ωB97X-D3(BJ) gives the gas-phase insertion reaction of SiF2 with BCl3 giving BCl2SiClF2 an activation entropy ΔS‡ at 298 K and 1 bar for the singlet pathway from isolated reactants of -147.1 J/(mol K) and a ΔE_ZPE (singlet TS minus separated reactants) of 1.4 kJ/mol.

ωB97X-D3(BJ) gives the gas-phase silylation Al(CH3CH(CH3)O)(CH3)2 + SiH4 → Al(SiH3)(CH3)2 + CH3CH(CH3)OH an activation entropy ΔS‡ at 298 K and 1 bar for the singlet pathway from isolated reactants of -153.9 J/(mol K) and a ΔE_ZPE (singlet TS minus separated reactants) of -0.4 kJ/mol.

ωB97X-D3(BJ) predicts that the gas-phase reaction MoOF4 + SiH(OSiH3)3 → MoO(Si(OSiH3)3)F3 + HF (second reactant: a molecular model of a hydride; surface modeled: silica) (remark: another of the model's groups binds in the highest saddle, which may lie too low) has an activation entropy ΔS‡ at 298 K and 1 bar for the singlet pathway from isolated reactants of -194.7 J/(mol K) and a ΔE_ZPE (singlet TS minus separated reactants) of -1.8 kJ/mol.

ωB97X-D3(BJ) predicts that the bimolecular gas-phase exchange RhCl3 + Zn(C2H5)2 → Rh(C2H5)Cl2 + Zn(C2H5)Cl (remark: a ground state's spin is unsure) has an activation entropy ΔS‡ at 298 K and 1 bar for the singlet pathway from isolated reactants of -168.8 J/(mol K) and a ΔE_ZPE (singlet TS minus separated reactants) of 3.4 kJ/mol.